First-principles data

| Compound | Symmetry | System | Functional | Remark | Result |
|---|---|---|---|---|---|
| amorphous SiO2 with 4.1 OH/nm² | - | band of the bend of OH bonded to Si (mixed with the Si-O stretch of OH bonded to Si; umbrella of SiH3 bonded to O; the 2nd highest in wavenumber of 3 such; one mode per cell) at the reacting site after the step O-H* + SiH3(NiPr2) → O-SiH3* + HNiPr2, 1.5 nm² cell | GGA-PBEsol | not checked against measurements; one small patch, and a learned potential made the glass; the product may have lower forms | integrated IR absorption intensity per cell, polarised along the surface normal 120 km/mol |
| bare a-InGaZnO4 surface | - | Cl atom (bonded to Si, and to Ga of the surface) of intact adsorbed SiHCl3, coverage 0.86 per nm² | r2SCAN on r2SCAN+rVV10 geometries | one small patch, and a learned potential made the glass; partly dissociated, with a bond stretched by over 18%; at best metastable, as a reacted form is lower | ground-state Bader charge of Cl -0.72 e; Bader atomic charge q(Cl) in the core-hole final state, hole charge counted -0.01 e; adsorbate Bader electron gain in the core-hole state (overstates charge transfer) 0.20 |
| polar orthorhombic hafnium oxide | #29 | C incorporated on the O sublattice (C_O), charge +3, spin 1/2, on the O site with 4 Hf at a mean 2.18 Å, about C1 symmetry, nucleus: Hf with 6 O at 2.02 to 2.32 Å and 1 C at 2.25 Å, 2.25 Å from the atom with the most spin | DD-PBE0 on HSE06 geometries | the electron may be partly the host's own; the isotropic part lacks core polarization | isotropic hyperfine coupling constant of ¹⁷⁷Hf 52.6 MHz; ¹⁷⁷Hf anisotropic hyperfine parameter b (A∥ = a + 2b) 11.0 MHz |
| GaMe3 adsorbed on Ru(0001), with a quarter layer of O in hcp hollows (2×2) | - | coverage 0.99 per nm², intact | r2SCAN+rVV10 | not checked against measurements; at best metastable, as a reacted form is lower in r2SCAN+rVV10 | E_ads (negative for stable adsorption) -1.27 eV |
| gas-phase reaction Nb(OEt)5 → Nb(OH)(OEt)4 + C2H4 | - | - | transition-state theory on CCSD(T)//PBE0-D3(BJ) | not checked against measurements | log10 of the high-pressure-limit rate constant in s⁻¹ at 200 °C -15.0; log10 of the high-pressure-limit rate constant in s⁻¹ at 300 °C -9.9; log10 of the high-pressure-limit rate constant in s⁻¹ at 400 °C -6.4 |
| Mo(110) (clean surface) | - | reaction Mo(CO)6 → Mo(CO)5* + CO* at a full inhibitor layer of acetylacetone (enol) (bound by Hacac → C5H7O2* + ½ H2; 3.3 per nm²), 1.54 nm² cell | optB88-vdW//r2SCAN+rVV10 | not checked against measurements | reaction energy to the adsorbed products, relative to the separated reactants 0.42 eV |
| bare a-Al2O3 surface | - | surface Al atom (bonded to 4 O, and to C of the adsorbate; 0.9 Å below the adsorbate-free surface's top heavy atom) beside reacted AlMe3 (split into C2H6Al (on Al and O) and CH3 (on Al)), coverage 0.90 per nm² | r2SCAN+rVV10 | one small patch, and a learned potential made the glass; other products may be lower | distance from Al to its nearest bonded O neighbour 1.84 Å; length of the longest aluminum–oxygen bond 1.95 Å; d(Al–C_ads) 1.99 Å |
| aqueous conversion of [Co(C3H6NO2)(H2O)4]⁺ (octahedral, quartet, ligand bound by 1 amine N and 1 carboxyl O) to [Co(C3H7NO2)(OH)(H2O)4]⁺ (octahedral, quartet, ligand bound by 1 carboxyl O, protonated at amine N) | - | balanced by liquid water; ligand, in any protonation state: β-alaninate | r2SCAN-D4/SMD//B3LYP-D4 with no outer waters | not checked against measurements | ΔG° at 25 °C 17.7 kJ/mol |